Calculated properties

* TiB2 (P6/mmm), Be migration by the interstitial mechanism: r2SCAN (remark: not checked against measurements) E_m in the (001) plane 0.57 eV, activation energy for migration in three dimensions 1.36 eV, energy of the true interstitial relative to the lowest-energy configuration, in which it occupies a host site 0.22 eV, activation energy for migration as a true interstitial, with no stop on a host atom's site 0.35 eV
* hydroxylated α-Al2O3(0001) with 15.3 bridging OH per nm², reaction O-InMe2* + H2O → O-InMe(OH)* + CH4 (co-reactant's ligand exchange; following O-H* + InMe3 → O-InMe2* + CH4; the grafted In is bonded to one O and one OH of the surface), 1.37 nm² supercell: HSE06-D3(BJ)//r2SCAN+rVV10 (remark: r2SCAN+rVV10 missed its lab check on barriers) barrier height ΔE‡ referenced to the adsorbed reactant state 1.08 eV, ΔE‡ relative to separated reactants 0.40 eV, reverse activation energy relative to the adsorbed products 1.28 eV
* pseudomorphic Al0.25Ga0.75N layer on a GaN(0001) substrate, Ga atom (bonded to 3 N at 1.86 to 1.87 Å; 2.4 Å from the defect's centre; 6.0 Å into the GaN from the interface at the Ga face (0001) of GaN) at an N vacancy (charge +3; 6.2 Å into the GaN from the interface at the N face (000-1) of GaN) in a stack: HSE06 ΔSCF (remark: atoms' shifts narrowly missed their lab check; one small model of the interface; the alloy is an ordered stand-in) XPS binding-energy shift of Ga 2p from the same atom's defect-free value 1.96 eV
* LiIr3 (Imm2): r2SCAN + SOC + Boltzmann transport (remark: the same calculation in r2SCAN missed its lab check) ρ_ph along the a axis at 673 K 25.8 μΩ cm, phonon-limited electrical resistivity along b at 673 K 69.1 μΩ cm, electron-phonon resistivity at 673 K along [001] 53.2 μΩ cm, phonon-limited electrical resistivity at 673 K, averaged over directions 41.6 μΩ cm
* α-cristobalite SiO2(101) with 4.9 single silanols per nm², band of the C-H stretch of CH3 bonded to Mo (one mode per cell) at the reacting site after the step O-MoCl4* + AlMe3 → O-MoMeCl3* + AlMe2Cl (earlier: MoCl5 binds at O-H and loses Cl as HCl), 1.6 nm² cell: r2SCAN+rVV10 (remark: such values missed their lab check in r2SCAN+rVV10; the product may have lower forms) vibrational frequency in the harmonic approximation 3100 cm-1, ν_anh (Morse estimate) 2974 cm-1, harmonic vibrational frequency upon H-to-D isotopic substitution 2286 cm-1
* polar orthorhombic (Pca21) ZrO2 with La on 6.25% of the cation sites, Sc on 6.25% of the cation sites and compensating vacancies on 3.12% of the O sites, stress-free, one quasi-random Zr28La2Sc2O62 cell: r2SCAN+rVV10 (remark: a more distorted form of the stress-free polar phase is lower) average dynamical charge of La, Born (transverse) 4.29 e, average dynamical charge of Zr, Born (transverse) 5.31 e, average dynamical charge of Sc, Born (transverse) 4.02 e, average dynamical charge of O, Born (transverse) -2.67 e
* the gas-phase protolysis ZrF4 + CH3CH(CH3)OH → Zr(CH3CH(CH3)O)F3 + HF: PW6B95-D3(BJ)//ωB97X-D3(BJ) (remark: the same calculation in ωB97M-V missed its lab check on transition metals' reaction enthalpies) 298 K reaction enthalpy 22.8 kJ/mol
* InGaZnO4 with an amorphous structure, O atom (bonded to 1 In and 3 Zn; 3.02 Å from the defect) at interstitial H (charge +1; as a hydroxyl; nearest metals Zn at 2.6 Å, In at 2.6 Å, Ga at 2.6 Å, In at 2.7 Å and Zn at 2.8 Å): LAK on r2SCAN geometries (remark: such values missed their lab check; a learned potential made the glass; includes a lasting rearrangement of the glass) oxygen-17 quadrupolar coupling C_Q -2.27 MHz
* zinc-blende gallium arsenide (#216), silicon–magnesium defect pair (SiGa–MgGa), charge 0, Cs symmetry, local vibrational mode: the 4th highest of 6: r2SCAN vibrational frequency in the harmonic approximation 339 cm-1, harmonic vibrational wavenumber after ²⁴Mg → ²⁶Mg substitution of the defect Mg atom 329 cm-1
* amorphous gallium-zinc oxide (5:1 Ga:Zn), O atom (neighbours Ga at 1.81 Å (which has 4 O), Ga at 1.83 Å (4 O), Zn at 2.08 Å (5 O); 2.68 Å from the defect) at an O vacancy (charge 0; the missing O was bonded to 3 Ga; nearest metals Ga at 1.6 Å, Ga at 1.7 Å, Ga at 2.3 Å, Ga at 3.2 Å and Ga at 3.3 Å): LAK with a full core hole on r2SCAN geometries (remark: such values missed their lab check; a learned potential made the glass; includes a lasting rearrangement of the glass) shift in the O K-edge absorption threshold with respect to the same atom without the defect -0.73 eV, change in oxygen K-edge X-ray absorption centroid energy from that of the same atom without the defect 0.26 eV
* polar orthorhombic ZrO2 (space group Pca2_1) with 6.25% of the cations replaced by Mg and 12.5% by Ta, fully relaxed, single Zr26Ta4Mg2O64 SQS: HSE06 (remark: not checked against measurements) Hill bulk modulus, B_H 185 GPa, G_VRH 100 GPa
* zirconium (#194), scandium diffusion via vacancies, occupying the Zr lattice site, associated with a missing Zr atom: RPBE on r2SCAN geometries (remark: not checked against measurements) E_m in the (001) plane 0.67 eV, upper-bound activation energy for migration in three dimensions 0.71 eV, E_saddle,max (solute hops) − E_min (solute–vacancy pair) 0.67 eV, E_b(solute–vacancy), with E_b > 0 for attraction 0.00 eV
* ordered Mg0.125Zn0.875Se (#216), cobalt incorporated on the zinc sublattice (CoZn), ordered alloy, Wyckoff position 4b, coordinated by 4 Se at an average distance of 2.47 Å: r2SCAN cobalt Bader net charge at a total defect charge of 0 0.84 e, cobalt Bader net charge at a total defect charge of -1 0.55 e
* 2H-aluminum nitride, vacancy–gallium defect pair (VN–GaAl), charge +3, atom: Ga with 3 N at 1.86 to 1.87 Å, part of the defect: r2SCAN Ga Bader charge q (ground state) 1.47 e
* amorphous gallium-zinc oxide (1:2 Ga:Zn), O atom (of a hydroxyl; neighbours Zn at 1.88 Å (which has 4 O), Zn at 1.90 Å (3 O); H at 0.973 Å; 0.97 Å from the defect) at interstitial H (charge -1; as a hydroxyl; nearest metals Zn at 2.4 Å, Zn at 2.4 Å, Ga at 2.5 Å, Zn at 2.9 Å and Zn at 3.1 Å): HSE06 on r2SCAN geometries (remark: such values missed their lab check; a learned potential made the glass; metals trap two of the electrons, and in HSE06 such forms are almost never as stable as charge +1; includes a lasting rearrangement of the glass) oxygen-17 quadrupolar coupling C_Q -6.50 MHz, quadrupole asymmetry parameter η 0.81
* rhombohedral Bi2Se3 (R-3m), O on Se's site, on the 6c site with 3 Bi neighbours at a mean 2.85 Å: DD-RSH-CAM distance between O and its nearest neighbor Bi in the 0 charge state 2.27 angstrom, off-centre displacement of the O atom at charge 0 0.94 angstrom